DFT results

a-SiO$_{2}$ with an OH site density of 4.1 sites/nm², reaction O-H* + Al(iBu)3 → O-Al(iBu)2* + isobutane (Al(iBu)3 = triisobutylaluminium), cell footprint 1.45 nm²
functional: HSE06-D3(BJ)//r²SCAN+rVV10
remark: r2SCAN+rVV10 missed its lab check on barriers; one patch of a glass that a learned potential made; the adsorbed and transition states count from slightly different forms of the surface; the reference surface relaxed to a lower form; the slab has a lower form
E$_{a}$ from the adsorbed state: 0.45 eV

amorphous Si3N4 with 4.3 NH2 and 4.3 NH per nm², carrying the product of N-H* + Mo(NtBu)2(NMe2)2 → N-Mo(NtBu)2(NMe2)* + HNMe2, reaction Mo(NtBu)2(NMe2)* + H2 → MoH(NtBu)(NHtBu)(NMe2)*, 2.33 nm² cell
functional: r²SCAN+rVV10
remark: not checked against measurements; its edge-sharing tetrahedra may be unusually reactive; one patch of a glass that a learned potential made; the slab has a lower form
E$_{a}$ from the adsorbed state: 1.23 eV
E$_{TS}$ relative to the separated reactants: 1.13 eV
adsorbed-product state energy with respect to the isolated reactants: 0.21 eV

Si(110), with one H on each top Si atom, etch step (*Si)(*SiH)2SiH + HF(g) → (*Si)(*SiH)SiHF + *SiH2 (HF breaking the Si-Si chain bond), 1.25 nm² cell
functional: r²SCAN+rVV10
remark: this method missed its lab check on barriers
energy barrier from the adsorbed reactants to the transition state: 1.90 eV
TS energy relative to isolated reactants: 1.74 eV
reverse barrier height: 1.97 eV

otherwise adsorbate-free Si(001)-(2×1) capped by one monolayer of Ge, reaction SiH2CH3* → SiH2* + CH3* (decomposition of an adsorbed fragment; the group's CH3 moves to a surface Ge atom that is two bonds from its site, and its Si atom bonds to a surface Ge atom that is two bonds from its site) at the two atoms of one dimer (Ge-SiH2CH3 and Ge-H), cell cross-section 2.36 nm² parallel to the surface
functional: HSE06-D3(BJ)//r²SCAN+rVV10
remark: r2SCAN+rVV10 missed its lab check on barriers; a state with two lone dangling bonds may have a lower, spin-polarized form; a structure isn't fully relaxed
forward activation energy: 1.71 eV
activation energy of the reverse reaction: 1.52 eV

amorphous WO3 with 4.1 OH per nm² (a model of tungsten's native oxide), reaction butanal → C4H7O* + H* (by C-H scission), 1.46 nm² cell
functional: r²SCAN+rVV10
remark: this method missed its lab check on barriers; a higher saddle may lie on the way; an unconfirmed saddle; its electronic state is in doubt; one patch of a glass that a learned potential made
E$_{a}$ from the adsorbed state: 2.33 eV
E$_{TS}$ relative to the separated reactants: 1.25 eV

H-covered Si(001)-2×1, with one Sb atom in the nearest like top site that isn't bonded to the site, reaction H* + H* → H2(g) (recombinative desorption) at the two atoms of one dimer (Si-H and Si-H), no H on Sb, 2.36 nm² cell
functional: r²SCAN+rVV10
remark: this method missed its lab check on barriers
forward activation energy: 2.68 eV
backward barrier from the adsorbed products: 0.51 eV

bare Ru(10-10), reaction SiMe3(NMe2) → SiMe3* + NMe2* (SiMe3(NMe2) = (dimethylamino)trimethylsilane), 0.92 nm² cell
functional: rev-vdW-DF2//r²SCAN+rVV10
remark: r2SCAN+rVV10 missed its lab check on barriers; its electronic state is in doubt; r2SCAN+rVV10's magnetism here may be an artefact
E$_{a}$ from the adsorbed state: 1.05 eV
E$_{TS}$ relative to the separated reactants: -0.53 eV

clean Cu(111) slab, etch step HBr(g) → Br (on 3 Cu) + H (on 3 Cu) (HBr breaking its H-Br bond), simulation cell with a 0.88 nm² cross-section parallel to the surface
functional: rev-vdW-DF2//r²SCAN+rVV10
remark: not checked against measurements; the saddle covers only part of the step
E$_{a}$ (relative to an intermediate): 0.13 eV
transition state energy with respect to the separated reactants: -1.42 eV
activation energy of the reverse reaction: 0.13 eV
effective barrier, defined as the largest rise from any state to a later state: 0.13 eV

a-HfO$_{2}$ with an OH site density of 6.7 sites/nm², reaction C4H4N* + H* → pyrrole at a full inhibitor layer of pyrrole (bound by pyrrole + OH* → C4H4N* + H2O; 3.3 per nm²), cell footprint 1.19 nm²
functional: optB88-vdW//r²SCAN+rVV10
remark: r2SCAN+rVV10 missed its lab check on layers' densities and losses; one patch of a glass that a learned potential made
barrier height: 0.53 eV
reaction energy to the adsorbed products: 0.20 eV
energy change of reaction, with the gaseous product released from the surface: 1.01 eV
ΔE$_{des}$ (gaseous product): 0.81 eV

(0001)-oriented AlN (uppermost Al sites ¾ NH$_{2}$, ¼ NH$_{3}$) with N-bound MoOCl$_{3}$ left by HCl elimination between MoOCl$_{4}$ and a surface N-H group, reaction MoOCl3* + H2 → MoHOCl2* + HCl, cell footprint 1.00 nm²
functional: HSE06-D3(BJ)//r²SCAN+rVV10
remark: not checked against measurements; the polar slab has an unscreened field; the precursor's own reaction is doubtful; the reference surface relaxed to a lower form
E$_{a}$ from the adsorbed state: 0.95 eV
E$_{TS}$ relative to the separated reactants: 0.86 eV
adsorbed-product state energy with respect to the isolated reactants: 0.77 eV
energy of the separated products relative to the separated reactants: 1.24 eV
ΔE$_{des}$ (gaseous product): 0.47 eV

ZrF$_{4}$ (β polymorph), ($\bar{1}$11) surface, ligand transfer F* + SiCl4 → Cl* + SiFCl3, which hands Cl to a top Zr atom (originally bonded to 6 F), simulation cell with a 1.80 nm² cross-section parallel to the surface
functional: RPBE//r²SCAN+rVV10
remark: r2SCAN+rVV10 missed its lab check on barriers
intrinsic activation energy (relative to the adsorbed reactant): 0.93 eV
transition state energy with respect to the separated reactants: 1.38 eV
backward barrier from the adsorbed product state: 1.16 eV
max_(i<j) (E$_{j}$ − E$_{i}$) along the reaction path, including desorption: 1.38 eV

bare C54-TiSi2(001), reaction MoO2Br2 → MoO2* + Br* + Br* (in which further bonds part too), 1.57 nm² cell
functional: r²SCAN+rVV10
remark: this method missed its lab check on barriers; a lower path may exist; includes a rearrangement of the surface; its electronic state is in doubt; other bonds change too; the slab has a lower form
E$_{a}$ from the adsorbed state: 0.06 eV

W(110) (clean surface), reaction hexyne → C6H9* + H* (by C-H scission; hexyne = 3-hexyne), cell footprint 1.13 nm²
functional: rev-vdW-DF2//r²SCAN+rVV10
remark: r2SCAN+rVV10 missed its lab check on barriers
E$_{a}$ from the adsorbed state: 0.49 eV
E$_{TS}$ relative to the separated reactants: -3.99 eV

otherwise clean Ge$_{0.875}$Sn$_{0.125}$(001)-2×1 with its in-plane lattice constant fixed to that of Ge (strain −1.9%), reaction Cl* + H* → HCl(g) (recombinative desorption) at the two atoms of one dimer (Ge-Cl and Ge-H), cell cross-section 2.56 nm² parallel to the surface
functional: rev-vdW-DF2//r²SCAN+rVV10
remark: r2SCAN+rVV10 missed its lab check on barriers; one random arrangement of the alloy
forward activation energy: 1.36 eV
backward barrier from the adsorbed products: 0.07 eV
ΔE‡_overall, largest rise from any state to a subsequent one, desorption step included: 1.52 eV

amorphous SiBCN with 8% H (modelled as Si28B24N54C8H10), reaction Si-C + NH3 → Si-NH2 + H-C of one molecule with one Si-C bond, at the bond with the lowest transition state found
functional: PBE0-D3(BJ) on r²SCAN+rVV10 geometries
remark: barely checked against measurements; the glass is a bond-switching model; this glass's gap and easiest reactions may be those of defects; probably about 0.2 eV too low, to judge by coupled cluster on molecules; the attacked bond doesn't fully break
activation energy E$_{a}$ from the lowest-energy pre-reaction state at the bond: 1.43 eV

biaxially strained (−1.5%) clean Ge(001)-(2×1), reaction Si2H6(g) → SiH3* + SiH3* (dissociative adsorption; the two halves go to the two atoms of one dimer) at whichever two nearby dimer atoms give the lowest path (bare Ge and bare Ge), cell cross-section 2.48 nm² parallel to the surface
functional: RPBE//r²SCAN+rVV10
remark: r2SCAN+rVV10 missed its lab check on barriers
activation barrier from the adsorbed state: 0.74 eV
E$_{TS}$ relative to separated reactants: 1.17 eV
activation energy of the reverse reaction: 2.18 eV
energetic span of the reaction path (largest rise from any state to a later one): 1.17 eV